DFT results

formula  system  functional  remark  result
dissociation of adsorbed HCOOH to adsorbed HCO and OH on the Mo(110) surface with N(CH3)2 preadsorbed at a coverage of 2.7 nm⁻²  1.12 nm² cell  harmonic transition-state theory on rev-vdW-DF2  this method missed its lab check on clean surfaces' barriers; any barrier to entering the layer is left out  log10(reaction probability per collision from the gas) at 300 °C, site blocking by the layer ignored 0.0
bare monoclinic ZrO2(-111)  Cl atom (in Cl5W; bonded to W; Cl-W 2.27 Å; one of 2 alike) of reacted WCl6 (split into Cl5W (on O and Zr) and Cl (on Zr)), coverage 0.75 per nm²  r2SCAN ΔSCF on r2SCAN+rVV10 geometries  not checked against measurements; other products may be lower  initial-state term of ΔEB(Cl 2p3/2) relative to Cl attached to W in WCl6 gas 0.03 eV